Simulation summary

compound, case, functional, remark, result
α-cristobalite SiO2(101) with 4.9 Q³ silanols/nm², "N atom (in C7H20HfN3; bonded to 2 C and Hf; one of 2 alike) of the adsorbed product of the step O-Hf(NEtMe)3* + MeNH2 → O-Hf(NHMe)(NEtMe)2* + HNEtMe (earlier: Hf(NEtMe)4 binds at O-H and loses NEtMe as HNEtMe), adsorbed at an areal density of 0.61/nm²", r2SCAN ΔSCF on r2SCAN+rVV10 geometries, "its lab check passed, but had no case like this; the product may have lower forms", "N 1s core ionization energy (relative to the vacuum level of the surface with no adsorbate, calibrated using one experimental peak) 402.80 eV"
"hydroxylated monoclinic HfO2(-111), with 2.3 terminal OH and 2.3 bridging OH per nm²", "N atom (bonded to 2 C and Si; accepting an H bond from O) of intact adsorbed SiMe2(NMe2)2, coverage 0.76 per nm²", HSE06 ΔSCF on r2SCAN+rVV10 geometries, "its lab check passed, but had no case like this", "N 1s core ionization energy (relative to the vacuum level of the surface with no adsorbate, calibrated using one experimental peak) 403.84 eV"
bare Pd(111) slab, "N atom (in C2H6N; bonded to 2 C, and to 2 Pd of the surface) of the adsorbed product of the step SiMe3(NMe2) → SiMe3* + NMe2*, adsorbed at an areal density of 0.95/nm²", r2SCAN ΔSCF on r2SCAN+rVV10 geometries, "its lab check passed, but had no case like this; the product may have lower forms", "binding energy of the N 1s photoemission line (zero at the Fermi level, calibrated using one measured line) 397.94 eV"
"Ru(0001)-p(2×2)-O (θ = 1/4, hcp sites)", "N atom (bonded to C and N, and to Ru of the surface) of intact adsorbed 1,2,4-triazole, adsorbed at an areal density of 0.99/nm²", PBEsol ΔSCF on r2SCAN+rVV10 geometries, "its lab check passed, but had no case like this", "binding energy of the N 1s photoemission line (zero at the Fermi level, calibrated using one measured line) 400.16 eV"
β-Si3N4(0001) with 6.0 NH2 and 6.0 NH per nm², "surface N atom (bonded to 2 H and Si, and to Al of the adsorbate; donating an H bond to N; level with the adsorbate-free surface's top heavy atom; one of 2 alike) beside the adsorbed product of the step N-H* + AlMe2Cl → N-AlMeCl* + CH4, coverage 0.67 per nm²", HSE06 ΔSCF on r2SCAN+rVV10 geometries, "its lab check passed, but had no case like this; the product may have lower forms", "N 1s core ionization energy (relative to the vacuum level of the surface with no adsorbate, calibrated using one experimental peak) 402.81 eV; N 1s core-level shift with respect to the substrate line 2.38 eV"
(001) silicon with a nitrided SiO2 dielectric, N atom (bonded to 3 Si at 1.72 to 1.80 Å; 3.5 Å from the defect's centre; 0.4 Å into the amorphous SiO2 from the interface) at a Si dangling bond (backed by three Si) (charge 0; spin moment 1 μB; 1.4 Å into the Si from the interface) in a stack, HSE06 ΔSCF, atoms' shifts narrowly missed their lab check; one small model of the interface; the mean of any spin-split line, "N 1s BE (vs. Si VBM, calibrated to one measured peak) 397.42 eV"
bare Ir(111) slab, "N atom (bonded to H, and to 3 Ir of the surface) of intact adsorbed NH, adsorbed at an areal density of 0.98/nm²", PBEsol ΔSCF on r2SCAN+rVV10 geometries, -, "binding energy of the N 1s photoemission line (zero at the Fermi level, calibrated using one measured line) 398.30 eV"
"O-terminated TiN(111) (1 ML of O on the sites of the next N layer, with H on one third of the O atoms)", surface N atom (bonded to 6 Ti; 2.3 Å below the surface's top heavy atom; one of 12 alike), RPBE ΔSCF on r2SCAN+rVV10 geometries, "its lab check passed, but had no case like this; an idealized termination", "binding energy of the N 1s photoemission line (zero at the Fermi level, calibrated using one measured line) 397.34 eV; N 1s core-level shift with respect to the substrate line 0.13 eV"
gaseous (tert-butylimido)tris(diethylamido)tantalum (Ta(NtBu)(NEt2)3), "N atom (bonded to 2 C and Ta; one of 3 alike), one molecule in free space", HSE06 ΔSCF on r2SCAN+rVV10 geometries, "its lab check passed, but lacked some of these elements", N 1s XPS binding energy on the vacuum scale with single-line experimental calibration 402.84 eV; XPS chemical shift of N 1s vs. N bonded to 3 H in NH3(g) -2.68 eV
"CoSi2(111) (bare, Si-Co-Si termination)", "N atom (bonded to H and 2 C) of intact adsorbed pyrrole, adsorbed at an areal density of 0.91/nm²", RPBE ΔSCF on r2SCAN+rVV10 geometries, "its lab check passed, but had no case like this", "binding energy of the N 1s photoemission line (zero at the Fermi level, calibrated using one measured line) 399.85 eV"
"amorphous Si2N2O with 1.7 NH2, 3.4 OH and 3.4 NH per nm²", surface N atom (bonded to H and 2 Si; 1.9 Å below the surface's top heavy atom; one of 3 alike), PBEsol ΔSCF on r2SCAN+rVV10 geometries, "its lab check passed, but had no case like this; one small patch, and a learned potential made the glass; the surface is metastable, as it has a lower form", N 1s XPS binding energy on the vacuum scale with single-line experimental calibration 402.59 eV; N 1s core-level shift with respect to the substrate line 0.29 eV
"4H-SiC(0001), with one OH on each top Si atom", "N atom (in C8H25HfN4; bonded to 2 C and Hf; accepting an H bond from O; one of 2 alike) of reacted Hf(NMe2)4 (turned into C8H25HfN4 (with H from the slab, on O)), coverage 1.02 per nm²", r2SCAN ΔSCF on r2SCAN+rVV10 geometries, "its lab check passed, but had no case like this; an idealized termination; other products may be lower", "N 1s core ionization energy (relative to the vacuum level of the surface with no adsorbate, calibrated using one experimental peak) 402.77 eV"
clean monoclinic ZrO2(-111) slab, "N atom (in C3H10NSi; bonded to H and Si, and to 2 Zr of the surface) of reacted SiMe3(NHSiMe3) (split into C3H9Si (on O) and C3H10NSi (on Zr)), adsorbed at an areal density of 0.75/nm²", r2SCAN ΔSCF on r2SCAN+rVV10 geometries, "its lab check passed, but had no case like this; other products may be lower", "N 1s core ionization energy (relative to the vacuum level of the surface with no adsorbate, calibrated using one experimental peak) 401.88 eV"
bare Rh(111) slab, "N atom (bonded to 2 C and Zr) of intact adsorbed Zr(NMe2)4, adsorbed at an areal density of 1.01/nm²", PBEsol ΔSCF on r2SCAN+rVV10 geometries, "its lab check passed, but had no case like this; the hole is probably overscreened in this small cell; a charge-transfer final state, so the main line may lie higher", "binding energy of the N 1s photoemission line (zero at the Fermi level, calibrated using one measured line) 397.94 eV"
amorphous InGa3Zn2O8 with an amorphous HfO2 overlayer, "added N atom (bonded to 2 Ga at 1.86 to 1.88 Å, 1 Zn at 2.09 Å and 1 In at 2.16 Å; 6.2 Å into the amorphous InGa3Zn2O8 from the interface) at an O vacancy with added N (charge -1; 6.2 Å into the amorphous InGa3Zn2O8 from the interface) in a stack", HSE06 ΔSCF, atoms' shifts narrowly missed their lab check; one small model of the interface; includes a wider rearrangement of the stack, "binding energy (BE) of nitrogen 1s electrons referred to the top of the valence band of amorphous InGa3Zn2O8, calibrated using one measured line 394.31 eV"
"silicon (100) surface (2×1) whose dimers each carry one hydrogen atom and one OH group, with all the groups on the same side of the row", "N atom (in C11H24N3Zr; bonded to H, 2 C and Zr) of reacted ZrCp(NMe2)3 (turned into C11H24N3Zr (with H from the slab, on O)), adsorbed at an areal density of 0.85/nm²", HSE06 ΔSCF on r2SCAN+rVV10 geometries, "its lab check passed, but had no case like this; other products may be lower", "N 1s core ionization energy (relative to the vacuum level of the surface with no adsorbate, calibrated using one experimental peak) 404.79 eV"
"AlN(10-10), with one NH2 on each top Al and one H on each top N", "N atom (in C3H9AlNO; bonded to 2 H and Al; accepting an H bond from N, donating an H bond to N) of the adsorbed product of the step N-AlMe(OiPr)* + NH3 → N-Al(NH2)(OiPr)* + CH4 (earlier: AlMe2(OiPr) monomer binds at N-H and loses Me as CH4), coverage 1.08 per nm²", HSE06 ΔSCF on r2SCAN+rVV10 geometries, "its lab check passed, but had no case like this; the product may have lower forms", "N 1s core ionization energy (relative to the vacuum level of the surface with no adsorbate, calibrated using one experimental peak) 401.85 eV; N 1s core-level shift with respect to the substrate line 0.92 eV"
bare RuAl(110), "N atom (bonded to 2 C and Sn; one of 2 alike) of intact adsorbed Sn(NMe2)4, coverage 1.00 per nm²", r2SCAN ΔSCF on r2SCAN+rVV10 geometries, "its lab check passed, but had no case like this; partly dissociated, with a bond stretched by over 18%; at best metastable, as a reacted form is lower", "binding energy of the N 1s photoemission line (zero at the Fermi level, calibrated using one measured line) 397.72 eV"
bare C54-TiSi2(001), "N atom (bonded to 2 C and Si, and to Ti of the surface; one of 2 alike) of intact adsorbed SiH2(NEt2)2, coverage 0.64 per nm²", r2SCAN ΔSCF on r2SCAN+rVV10 geometries, "its lab check passed, but had no case like this; the thin slab distorts; the surface is metastable, as it has a lower form; partly dissociated, with a bond stretched by over 18%", "binding energy of the N 1s photoemission line (zero at the Fermi level, calibrated using one measured line) 398.26 eV"
bare W(110) slab, "N atom (in C6H17N3Si; bonded to 2 C and Si, and to W of the surface; N-C 1.47 Å, N-Si 1.92 Å, N-surface W 2.20 Å) of reacted SiH(NMe2)3 (split into C6H18N3Si (on W) and H (on W)), adsorbed at an areal density of 0.88/nm²", r2SCAN ΔSCF on r2SCAN+rVV10 geometries, "its lab check passed, but had no case like this; other products may be lower", "binding energy of the N 1s photoemission line (zero at the Fermi level, calibrated using one measured line) 399.06 eV"
"bare, unpassivated (0001) surface of the α polymorph of Al2O3", "N atom (bonded to 3 H, and to Al of the surface) of intact adsorbed NH3, adsorbed at an areal density of 0.73/nm²", HSE06 ΔSCF on r2SCAN+rVV10 geometries, -, "N 1s core ionization energy (relative to the vacuum level of the surface with no adsorbate, calibrated using one experimental peak) 407.39 eV"
bare Co(0001) slab, "N atom (bonded to 2 C and Si, and to Co of the surface) of intact adsorbed SiMe3(NMe2), adsorbed at an areal density of 1.19/nm²", RPBE ΔSCF on r2SCAN+rVV10 geometries, "its lab check passed, but had no case like this", "binding energy of the N 1s photoemission line (zero at the Fermi level, calibrated using one measured line) 399.18 eV"
"bare tetragonal W2N(001), of the β-Mo2N type", surface N atom (bonded to 5 W; level with the surface's top heavy atom; one of 8 alike), r2SCAN ΔSCF on r2SCAN+rVV10 geometries, "its lab check passed, but had no case like this; the surface is metastable, as it has a lower form", "binding energy of the N 1s photoemission line (zero at the Fermi level, calibrated using one measured line) 398.32 eV; N 1s core-level shift with respect to the substrate line -0.12 eV; initial-state term of ΔE_B(N 1s) relative to the substrate line 0.02 eV; final-state contribution to the N 1s core-level shift relative to the substrate peak -0.14 eV"
"bare, unpassivated amorphous InGaZnO4", "N atom (bonded to 2 C and Zr, and to Ga of the surface) of intact adsorbed Zr(NMe2)4, adsorbed at an areal density of 0.86/nm²", HSE06 ΔSCF on r2SCAN+rVV10 geometries, "its lab check passed, but had no case like this; one small patch, and a learned potential made the glass; partly dissociated, with a bond stretched by over 18%", "N 1s core ionization energy (relative to the vacuum level of the surface with no adsorbate, calibrated using one experimental peak) 404.12 eV"
"bare cubic TaN(100), distorted", "N atom (bonded to 2 Ta of the surface) of reacted NF3 (split into N (on Ta) and 3 × F (on Ta)), coverage 0.65 per nm²", r2SCAN ΔSCF on r2SCAN+rVV10 geometries, "its lab check passed, but had no case like this; the thin slab distorts; the surface is metastable, as it has a lower form; the slab is probably too thin, so it may be 0.4 eV off; other products may be lower", "binding energy of the N 1s photoemission line (zero at the Fermi level, calibrated using one measured line) 396.44 eV; N 1s core-level shift with respect to the substrate line -1.98 eV; initial-state term of ΔE_B(N 1s) relative to the substrate line -2.14 eV; final-state contribution to the N 1s core-level shift relative to the substrate peak 0.16 eV"
bare Mo(110) slab, "N atom (bonded to 3 H, and to Mo of the surface) of intact adsorbed NH3, adsorbed at an areal density of 0.89/nm²", PBEsol ΔSCF on r2SCAN+rVV10 geometries, -, "binding energy of the N 1s photoemission line (zero at the Fermi level, calibrated using one measured line) 400.06 eV"
gaseous 4-methylamino-3-penten-2-one (Hacnac), "N atom (bonded to H and 2 C; donating an H bond to O), isolated molecule", r2SCAN ΔSCF on r2SCAN+rVV10 geometries, -, N 1s XPS binding energy on the vacuum scale with single-line experimental calibration 405.04 eV; XPS chemical shift of N 1s vs. N bonded to 3 H in NH3(g) -0.48 eV; initial-state contribution to the nitrogen 1s chemical shift from nitrogen with 3 bonded hydrogen neighbours in NH3 vapour 1.27 eV; final-state component ΔE_final of the N 1s shift from N bonded to 3 H in NH3 gas -1.75 eV
"bare NiSi(010), in the setting Pnma, whose b is the shortest axis", "N atom (bonded to O and Co, and to Si and Ni of the surface) of intact adsorbed Co(CO)3(NO), coverage 0.89 per nm²", r2SCAN ΔSCF on r2SCAN+rVV10 geometries, "its lab check passed, but had no case like this; the thin slab distorts; the surface is metastable, as it has a lower form; partly dissociated, with a bond stretched by over 18%; a bond of the surface opens", "binding energy of the N 1s photoemission line (zero at the Fermi level, calibrated using one measured line) 398.58 eV"
hydroxylated MgO(111) substrate with 13.1 × 10¹⁴ bridging OH groups/cm², "N atom (in C6H6N; bonded to H and C, and to 3 Mg of the surface; donating 2 H bonds to O) of the adsorbed product of the step OH* + aniline → NHPh* + H2O, adsorbed at an areal density of 1.09/nm²", PBEsol ΔSCF on r2SCAN+rVV10 geometries, the product may have lower forms, "N 1s core ionization energy (relative to the vacuum level of the surface with no adsorbate, calibrated using one experimental peak) 400.18 eV"